Calculated properties

With Boltzmann equation in PET-MAD, on a structure that the potential relaxed and DFT didn't, we obtain for LaOI in P4/nmm (temperature: 300) a ratio of coherences' conductivity κC to total lattice thermal conductivity at 300 K (Boltzmann equation, machine-learned force field) of 2 %, a four-phonon scattering fraction for heat-carrying phonons at 300 K (BTE, MLIP) of 11 % and a phonon mean free path at 50% cumulative lattice thermal conductivity at 300 K (BTE, machine-learning potential) of 13.2 nm. Calculations on Zr2NS2Cl in P-3m1 (temperature: 300) with Boltzmann equation in PET-MAD, on a structure that the potential relaxed and DFT didn't yield a ratio of coherences' conductivity κC to total lattice thermal conductivity at 300 K (Boltzmann equation, machine-learned force field) of 1 %, a four-phonon scattering fraction for heat-carrying phonons at 300 K (BTE, MLIP) of 5 % and a phonon mean free path at 50% cumulative lattice thermal conductivity at 300 K (BTE, machine-learning potential) of 42.1 nm.